Simulation summary

Li2Mg2AgGa5 in P42/m by r2SCAN, from the optical spectrum → plasma frequency of the conduction electrons 6.26 eV
LaOs2Si2 in I4/mmm by GGA-PBEsol → phonon-limited resistivity along the most conductive direction at 300 K 10.85 uOhm cm, maximum-to-minimum directional resistivity ratio 2.29, electron-phonon resistivity at 77 K in the Ziman approximation 2.79 uOhm cm, phonon-limited temperature coefficient of resistivity α (300 K) 0.37 % per K, Drude relaxation time at 300 K 14.7 fs, DFT-PBEsol intraband plasma frequency 4.37 eV
La2ThO4Se in P4/mmm, temperature: 300 by Boltzmann equation in PET-MAD (on a structure that the potential relaxed and DFT didn't) → phonon mean free path at which the normalized cumulative κ_L reaches 0.5 (BTE with an MLFF, T = 300 K) 15.3 nm
SbSeI in Pnma by r2SCAN, of the electrons alone, at long wavelengths → optical anisotropy Δn 0.918, optical refractive index 3.130